First-principles data

RuTi (space group Pm-3m), vacancy-assisted silver migration, occupying the Ti lattice site, associated with a missing Ti atom / RPBE on r2SCAN geometries (remark: the same calculation in r2SCAN missed its lab check; may not be converged with the cell's size; an upper bound) / Q at fixed vacancy concentration: 2.71 eV
ScAl (space group Pm-3m), vacancy-assisted cobalt migration, occupying the Al lattice site, associated with a missing Al atom / r2SCAN (remark: this method missed its lab check; the whole cell distorts, so it may depend on the cell's size; an upper bound) / Q at fixed vacancy concentration: 2.84 eV